HSE06 hybrid DFT run on monoclinic zirconia (P21/c, #14), rhodium substitutional on zirconium (Rh_{Zr}), each chemical potential set to the energy per atom of the pure element (remark: a hybrid suits this metal reservoir poorly; not checked against measurements) finished: formation energy with Fermi level at valence band top (charge -2) = 15.76 eV, formation energy with Fermi level at valence band top (charge -3) = 19.84 eV